DFT results

- TiSi (titanium silicide) (Pnma, orthorhombic), $\mathrm{Si_{i}}$ defect: RPBE + transition-state theory with r2SCAN vibrations (remark: the same calculation in r2SCAN missed its lab check on diffusion in compounds) log10 of the defect diffusion coefficient along the b axis in cm²/s at 300 °C -14.5
- layered hexagonal (held flat) Al0.83Sc0.17N with Gd on 12.5% of the cation sites, stress-free, one quasi-random Al34Sc8Gd6N48 cell: r2SCAN+rVV10 (remark: not checked against measurements) total energy relative to the wurtzite structure 163.4 meV per formula unit
- gas-phase reaction SiH2I2 → SiHI + HI: transition-state theory on ωB97M(2)//ωB97M-V (remark: not checked against measurements; the saddle lies below the separated products) common logarithm of the unimolecular rate coefficient in the high-pressure limit (s⁻¹), 200 °C -13.3, common logarithm of the unimolecular rate coefficient in the high-pressure limit (s⁻¹), 300 °C -8.5, common logarithm of the unimolecular rate coefficient in the high-pressure limit (s⁻¹), 400 °C -5.1
- bare ruthenium(0001), RuO4 adsorbed on a full inhibitor layer of C6H6 (bound by C6H6 → C6H6*; 2.5 per nm²), less one molecule per cell,, 1.57 nm² supercell, gas pressure 10 Pa: transition-state theory on r2SCAN+rVV10 (remark: not checked against measurements; with estimated vibrations) log10 of the equilibrium fractional coverage by the intact molecule at 250 °C, ignoring reactions 0.0
- Cl-covered Al(110) at a coverage of 1.1 Cl atoms/nm², starting from the clean surface, reaction HCl(g) → Cl(surface) + 1/2 H2(g), 0.90 nm^2 surface supercell: rev-vdW-DF2//r2SCAN+rVV10 (remark: r2SCAN+rVV10 missed its lab check) mean energy of reaction for building up this coverage from zero -1.51 eV
- gaseous Si(OMe)3(OPh)⁺, doublet, cation of: trimethoxy(phenoxy)silane: ωB97X-D3(BJ) Si partial atomic charge (Hirshfeld) 0.60 e, lowest Hirshfeld charge on a single methoxo ligand -0.07 e, maximum Hirshfeld charge among the OMe ligands -0.06 e, Hirshfeld charge on the phenoxo ligand 0.60 e, integrated spin density on the Si atom (Hirshfeld partitioning) 0.01, spin population per OMe ligand (Hirshfeld) 0
- O-vacancy defect near the interface of an amorphous HfO$_2$ film on amorphous In$_3$GaZn$_2$O$_8$, 6.4 Å into the amorphous In3GaZn2O8 from interface 1, total charge +1, reaction: H in the O vacancy → the vacancy + H on a nearby anion: HSE06 (remark: one path at one site in one model; not checked against measurements) activation barrier in the forward direction 1.27 eV, reverse reaction barrier 0.68 eV, reaction energy ΔE$_r$ (E$_{FS}$ − E$_{IS}$) 0.60 eV
- Ti$_3$SiC$_2$ (P6$_3$/mmc, hexagonal), r²SCAN geometry: r2SCAN G/A (ballistic) across (0001) 0.473 ×10¹⁵ S/m², G/A (ballistic) across (10$\bar{1}$0) 0.468 ×10¹⁵ S/m², G/A (ballistic) across (11$\bar{2}$0) 0.471 ×10¹⁵ S/m², G/A (ballistic) across (10$\bar{1}$1) 0.479 ×10¹⁵ S/m²
- gas-phase reaction HN(CH3)2 + Si(OH)3(Si(OH)3) → SiH(OH)3 + Si(OH)3(N(CH3)2), second reactant: a molecular model of an oxygen vacancy, which is an Si-Si bond; surface modeled: silica: ωB97X-D3(BJ) molar entropy of the transition structure for elementary step 1 of 2 on the singlet PES relative to the separated reactants (298 K, 1 bar) -199.8 J/(mol K), zero-point energy contribution to the transition-state enthalpy relative to the separated reactants (singlet pathway, step 1 of 2) 13.0 kJ mol⁻¹
- polar orthorhombic Hf$_{0.5}$Zr$_{0.5}$O$_2$ (space group 29) with cation-site Gd at 6.25% and compensating O vacancies on 1.56% of the O sublattice, (001) film, 0% biaxial strain, Hf$_{15}$Zr$_{15}$Gd$_2$O$_{63}$ SQS cell, homogeneous polarization switching via the tetragonal phase: r2SCAN (remark: the same calculation in r2SCAN+rVV10 missed its lab check; real films switch at far lower fields) homogeneous-switching coercive field from the path's steepest slope, forward 10.7 MV/cm, E$_c$ (intrinsic, max. path slope, backward) 8.2 MV/cm
- Li-Pd-Sn compound LiPd$_2$Sn (Fm$\bar{3}$m, cubic), r²SCAN geometry: HSE06 (remark: the lattice has imaginary phonons at 295 K in one or more functionals) G/A (ballistic) across (001) 0.904 ×10¹⁵ S/m², G/A (ballistic) across (110) 0.895 ×10¹⁵ S/m², G/A (ballistic) across (111) 0.916 ×10¹⁵ S/m²
- amorphous Ga2O3, O atom (neighbours Ga at 1.82 Å (which has 4 O), Ga at 1.90 Å (5 O), Ga at 1.97 Å (5 O)), defect-free, quenched sample 3: HSE06 ΔSCF on r2SCAN geometries (remark: not checked against measurements; a learned potential made the glass) O 1s core-level shift (CLS) from the mean O binding energy in the pristine film -0.27 eV
- SiC (P6$_3$mc, hexagonal), F substituting for C at the 90° C-core basal Shockley partial, 4H polytype, Burgers vector 1/3⟨1-100⟩, line along ⟨11-20⟩, glide plane (0001), core structure: glide set, with the double-period reconstruction, one defect per 12.3 Å of line: r2SCAN (remark: not checked against measurements) charge transition level ε(+1/-1) at the dislocation core, relative to the bulk VBM 2.10 eV, ε(+3/+1) − E$_{VBM}$ in the bulk 0.74 eV, ε(+1/0) − E$_{VBM}$ in the bulk 2.42 eV, ε(0/-1) − E$_{VBM}$ in the bulk 2.60 eV
- a-MoO$_3$ with 4.1 OH/nm² (Mo native oxide model), reaction Si(nPr)(OMe)3 → Si(nPr)(OMe)2* + OMe* (Si(nPr)(OMe)3 = trimethoxy(propyl)silane), simulation cell cross-section 1.46 nm²: r2SCAN+rVV10 (remark: this method missed its lab check on barriers; from a constrained structure, not a true saddle; one patch of a glass that a learned potential made) activation energy from the adsorbed state 0.61 eV, apparent activation energy relative to the separated reactants -0.49 eV
- Nb$_3$S$_4$ (niobium sulfide) (P6$_3$/m, hexagonal), r²SCAN geometry: PBEsol + Boltzmann transport with a constant mean free path (remark: not checked against measurements) transverse orbital magnetoresistance ratio averaged over three axes for field times mean free path of 100 T nm 2.4 %, transverse orbital magnetoresistance ratio averaged over three axes for field times mean free path of 1000 T nm 76 %, orbital LMR at B × MFP = 100 T nm (mean of three axes) 1.2 %, orbital LMR at B × MFP = 1000 T nm (mean of three axes) 29 %
- monoclinic ZrO2 (P21/c), As on O's site, charge +2, spin 1/2, on the O site with 3 Zr at a mean 2.09 Å, about C1 symmetry: r2SCAN on HSE06 geometries (remark: this charge is never the stable one) net spin magnetization summed over all As sites 0.50 electrons, net spin magnetization summed over all O sites 0.33 electrons, net spin magnetization summed over all Zr sites 0.17 electrons
- a 4-atom Ni cluster on monolayer 1T-HfS2, unreacted with the surface: HSE06+D3(BJ)//r2SCAN+rVV10 (remark: the same calculation in r2SCAN+rVV10 missed its lab check) energy of the heaped or upright form less the flat-lying form 1.39 eV
- Mn substituting for Cu at the metastable form of the Σ5 (310)[001] symmetric tilt grain boundary in θ-CuAl2, one solute atom per 0.91 nm²: r2SCAN (remark: not checked against measurements) minimum segregation energy over all sites, relative to a substitutional site in bulk CuAl$_2$ (negative if bound) -0.17 eV
- Ca⁺ + H⁻ ion-pair channel in gas-phase electron–CaH collisions: PBE0-D3(BJ)//ωB97X-D3(BJ) (remark: not checked against measurements) E$_{th}$ (thermochemical, 0 K) 7.22 eV
- isolated neutral O–Re atom pair, pair energy minus the sum of the isolated-atom energies, lowest state found: scalar-relativistic Hartree-Fock (remark: not checked against measurements) E$_{int}$ at R = 0.5 Å 884.3 eV, E$_{int}$ at R = 0.6 Å 482.5 eV, E$_{int}$ at R = 0.7 Å 266.6 eV
- tetragonal GeO$_2$, $\mathrm{H_{i}}$–$\mathrm{Ga_{Ge}}$ complex, charge 0, C1 symmetry, atom: the defect's H, with 1 O as neighbours: r2SCAN largest eigenvalue of the on-site force-constant matrix (all other atoms held fixed) 40.0 eV/Å², second-largest eigenvalue of the single-atom Hessian (all other atoms frozen) 5.81 eV/Å², on-site force constant along the softest direction (all other atoms fixed) 2.48 eV/Å², E$_{ZP}$(H) − E$_{ZP}$(D) in the harmonic approximation 95 meV
- α-cristobalite SiO$_2$(101) terminated by 4.9 non-geminal single silanol groups per nm², reaction O-Hf(NEtMe)3* + NH3 → O-Hf(NH2)(NEtMe)2* + HNEtMe (co-reactant's ligand exchange; following O-H* + Hf(NEtMe)4 → O-Hf(NEtMe)3* + HNEtMe; the grafted Hf is bonded to one O and one OH of the surface), periodic surface cell, 1.63 nm²: RPBE//r2SCAN+rVV10 (remark: r2SCAN+rVV10 missed its lab check on barriers; a barrierless path may exist; a lower path may exist; other bonds change too) activation barrier relative to the adsorbed state 1.41 eV, TS energy vs. separated reactants 1.12 eV, reverse activation energy from the adsorbed products 0.99 eV
- rhombohedral BaTiO$_3$ (R3m, rhombohedral), $\mathrm{Ga_{Ti}}$ defect: r2SCAN with HSE06 band edges (remark: this method missed its lab check) highest thermodynamically stable charge state 1 e, lowest value of q among the stable charge states -1 e
- TaSe$_3$ (tantalum selenide) (P2$_1$/m, monoclinic), r2SCAN cell and atomic positions, with c > a > b: PBEsol + Boltzmann transport with a constant mean free path (remark: not checked against measurements; without dispersion, so weakly bound layers or chains may lie too far apart) transverse orbital magnetoresistance ratio averaged over three axes for field times mean free path of 100 T nm 3.7 %, transverse orbital magnetoresistance ratio averaged over three axes for field times mean free path of 1000 T nm 110 %, orbital LMR at B × MFP = 100 T nm (mean of three axes) 1.9 %, orbital LMR at B × MFP = 1000 T nm (mean of three axes) 35 %